First-principles data

alpha-zirconium was studied in MACE-MPA-0 (machine-learned potential), where its total energy with respect to the body-centered cubic phase equals -91.86 meV atom⁻¹.

hcp tantalum [P63/mmc] was studied in EAM (force field) (remark: doubtful: it relaxed to a cell whose proportions differ from the given one's by over 8%), where its total energy with respect to the body-centered cubic phase equals 228.3 meV atom⁻¹.